We ran HSE06 hybrid DFT on the complex formed by Sc incorporated on the Al sublattice and Ge incorporated on the Al sublattice (Sc_Al–Ge_Al) in wurtzite aluminum nitride [P63mc] (remark: some electrons of Ge_Al–Sc_Al(-2) may be the host's own) and found that its transition level above valence band (-1/-2) is 5.58 eV and its transition level below conduction band (-1/-2) is 0.01 eV.

When W incorporated on the Nb sublattice (W_Nb) in corundum-type Mg4Nb2O9 is calculated with HSE06 hybrid DFT, the transition level above valence band (+1/0) is 4.08 eV, the transition level below conduction band (+1/0) is 1.19 eV, the transition level above valence band (0/-1) is 4.44 eV and the transition level below conduction band (0/-1) is 0.83 eV.

When interstitial Zr in Zr2ON2 [P1] is calculated with HSE06 hybrid DFT (remark: further charges may be stable), the transition level above valence band (+4/+3) is 1.66 eV, the transition level below conduction band (+4/+3) is 0.99 eV, the transition level above valence band (+3/+2) is 1.90 eV, the transition level below conduction band (+3/+2) is 0.75 eV, the transition level above valence band (+2/+1) is 2.20 eV and the transition level below conduction band (+2/+1) is 0.45 eV.

When Sb incorporated on the Sn sublattice (Sb_Sn) in tin tetraborate [Pmn21] is calculated with HSE06 hybrid DFT (remark: further charges may be stable), the transition level above valence band (+1/0) is 3.18 eV, the transition level below conduction band (+1/0) is 1.61 eV, the transition level above valence band (0/-1) is 3.87 eV and the transition level below conduction band (0/-1) is 0.92 eV.

When a Ti vacancy (V_Ti) in ordered Hf0.75Ti0.25O2 [P-1] is calculated with r2SCAN with HSE06 band edges (remark: further charges may be stable), the transition level above valence band (+1/0) is 0.57 eV, the transition level below conduction band (+1/0) is 4.01 eV, the transition level above valence band (0/-3) is 1.83 eV, the transition level below conduction band (0/-3) is 2.75 eV, the transition level above valence band (-3/-4) is 1.98 eV and the transition level below conduction band (-3/-4) is 2.61 eV.

When Ga incorporated on the Si sublattice (Ga_Si) in sinoite (disilicon dinitride oxide) is calculated with HSE06 hybrid DFT (remark: further charges may be stable), the transition level above valence band (+1/0) is 0.01 eV, the transition level below conduction band (+1/0) is 6.58 eV, the transition level above valence band (0/-1) is 0.78 eV and the transition level below conduction band (0/-1) is 5.81 eV.

When P on Si's site in Mg2Al4Si5O18 [Cccm] (site 4a at 0 0 0.25) is calculated with r2SCAN with HSE06 band edges, the transition level above valence band (+1/-1) is 5.48 eV and the transition level below conduction band (+1/-1) is 1.24 eV.

When As on Ge's site in Rb3AuGe4 [Pmmn] (site 4f at 0.55 0.25 0.56) is calculated with HSE06 hybrid DFT (remark: further charges may be stable), the transition level above valence band (+1/0) is 1.25 eV and the transition level below conduction band (+1/0) is 0.06 eV.

When a Cd vacancy (V_Cd) in ordered Mg0.125Cd0.875O [P3m1] (site 3d at 0.5 0.5 0.99) is calculated with HSE06 hybrid DFT, the transition level above valence band (-1/-2) is 1.12 eV and the transition level below conduction band (-1/-2) is 0.34 eV.

When W incorporated on the Ta sublattice (W_Ta) in CsTa3O6(SeO3)2 [P-3m1] (site 2d at 1/3 2/3 0.3) is calculated with HSE06 hybrid DFT (remark: further charges may be stable), the transition level above valence band (+1/-2) is 3.47 eV and the transition level below conduction band (+1/-2) is 0.68 eV.

When a Be self-interstitial (Be_i) in CdBeS2 [I-42d] is calculated with r2SCAN with HSE06 band edges (remark: further charges may be stable), the transition level above valence band (+2/0) is 2.70 eV and the transition level below conduction band (+2/0) is 0.83 eV.

We ran HSE06 hybrid DFT on a S vacancy (V_S) in stibnite antimony sulfide (site 4c at 0.2 0.25 0.31) (remark: further charges may be stable) and found that its transition level above valence band (+2/0) is 1.26 eV and its transition level below conduction band (+2/0) is 0.58 eV.

When interstitial H in Pb2(SO4)F2 [C2/c] is calculated with HSE06 hybrid DFT, the transition level above valence band (+1/-1) is 3.29 eV and the transition level below conduction band (+1/-1) is 1.76 eV.

We ran HSE06 hybrid DFT on a S vacancy (V_S) in ordered Bi2Se0.5S2.5 [C2/m] (site 4i at 0.33 0 0.65) (remark: further charges may be stable) and found that its transition level above valence band (+2/+1) is 0.99 eV, its transition level below conduction band (+2/+1) is 0.00 eV, its transition level above valence band (+1/0) is 0.99 eV and its transition level below conduction band (+1/0) is 0.00 eV.

We ran HSE06 hybrid DFT on Pb incorporated on the Bi sublattice (Pb_Bi) in Bi3InSn2Se8 [C2/m] (site 4i at 0.35 0 0.14) and found that its transition level above valence band (0/-1) is 0.00 eV and its transition level below conduction band (0/-1) is 0.65 eV.

When interstitial Si in high-pressure clinoenstatite (MgSiO3) [C2/c] is calculated with DD-RSH-CAM, the transition level above valence band (0/-1) is 6.68 eV, the transition level below conduction band (0/-1) is 2.31 eV, the transition level above valence band (-1/-2) is 7.70 eV and the transition level below conduction band (-1/-2) is 1.29 eV.

When C in an interstitial position (C_i) in t-hafnia is calculated with HSE06 hybrid DFT, the transition level above valence band (+1/0) is 4.03 eV and the transition level below conduction band (+1/0) is 2.34 eV.

When Al incorporated on the Zn sublattice (Al_Zn) in ZnBeTe2 [Pmn21] is calculated with HSE06 hybrid DFT, the transition level above valence band (+1/-1) is 1.96 eV and the transition level below conduction band (+1/-1) is 0.61 eV.

We ran r2SCAN with HSE06 band edges on Ga vacancy in CuZn2GaS4 [I-42m] and found that its transition level above valence band (-2/-3) is 1.88 eV and its transition level below conduction band (-2/-3) is 0.75 eV.

When antisite Al on the Ca sublattice (Al_Ca) in CaAl2Te4 [P4/nbm] is calculated with HSE06 hybrid DFT (remark: further charges may be stable), the transition level above valence band (+1/-1) is 0.84 eV and the transition level below conduction band (+1/-1) is 1.14 eV.

We ran HSE06 hybrid DFT on a Mg vacancy (V_Mg) in AgMg2InTe4 [I-42m] and found that its transition level above valence band (-1/-2) is 0.77 eV and its transition level below conduction band (-1/-2) is 1.28 eV.

We ran r2SCAN+rVV10 with HSE06 band edges on an In vacancy (V_In) in zinc-blende indium phosphide [F-43m] (remark: further charges may be stable) and found that its transition level above valence band (+1/-3) is 1.03 eV and its transition level below conduction band (+1/-3) is 0.39 eV.

When Cl incorporated on the O sublattice (Cl_O) in lithium niobite [R3m] (site 3a at 0 0 0.42) is calculated with r2SCAN with HSE06 band edges (remark: further charges may be stable), the transition level above valence band (+1/0) is 1.52 eV and the transition level below conduction band (+1/0) is 0.93 eV.

When Ga on Al's site next to Ti on Al's site in alpha-Al2O3 [R-3c] is calculated with HSE06 hybrid DFT, the transition level above valence band (+1/0) is 4.08 eV, the transition level below conduction band (+1/0) is 4.03 eV, the transition level above valence band (0/-1) is 6.25 eV, the transition level below conduction band (0/-1) is 1.85 eV, the transition level above valence band (-1/-3) is 7.80 eV and the transition level below conduction band (-1/-3) is 0.31 eV.

We ran HSE06 hybrid DFT on the complex formed by F in an interstitial position and Mo incorporated on the In sublattice (F_i–Mo_In) in bixbyite indium(III) oxide [Ia-3] (remark: Mo_In–F_i(+2) is lower with its parts further apart) and found that its transition level above valence band (+2/+1) is 1.84 eV and its transition level below conduction band (+2/+1) is 0.76 eV.

When the complex formed by Sr incorporated on the Zr sublattice and Sr incorporated on the Zr sublattice (Sr_Zr–Sr_Zr) in monoclinic zirconium dioxide [P21/c] is calculated with PBE0 (remark: the host may rearrange around Sr_Zr–Sr_Zr(-2)), the transition level above valence band (-2/-4) is 2.46 eV.

When H in an interstitial position (H_i) in ordered Mg0.5Cd0.5Te [Pmc21] is calculated with DD-RSH-CAM, the transition level above valence band (+1/-1) is 1.59 eV and the transition level below conduction band (+1/-1) is 1.37 eV.

We ran r2SCAN with HSE06 band edges on a Cd vacancy (V_Cd) in Cd2OSe [I-42d] (remark: further charges may be stable) and found that its transition level above valence band (+4/+2) is 0.17 eV, its transition level below conduction band (+4/+2) is 0.67 eV, its transition level above valence band (+2/0) is 0.74 eV and its transition level below conduction band (+2/0) is 0.10 eV.

We ran r2SCAN with HSE06 band edges on Li incorporated on the Mg sublattice (Li_Mg) in Cu2MgO4 [I41/a] and found that its transition level above valence band (+1/-1) is 0.77 eV and its transition level below conduction band (+1/-1) is 1.35 eV.

We ran HSE06 hybrid DFT on Zr incorporated on the Sc sublattice (Zr_Sc) in Y3ScO6 [R-3] (site 3b at 0 0 0.5) and found that its transition level above valence band (-2/-3) is 6.16 eV and its transition level below conduction band (-2/-3) is 0.02 eV.

When Nd incorporated on the Cd sublattice (Nd_Cd) in ordered Cd0.75Zn0.25Te [P-43m] is calculated with r2SCAN+rVV10 with HSE06 band edges (remark: 4f levels left out), the transition level above valence band (+1/0) is 1.70 eV and the transition level below conduction band (+1/0) is 0.01 eV.

We ran HSE06 hybrid DFT on H in an interstitial position (H_i) in Te2SeO7 [Pmn21] (remark: further charges may be stable) and found that its transition level above valence band (+1/-1) is 2.10 eV and its transition level below conduction band (+1/-1) is 2.45 eV.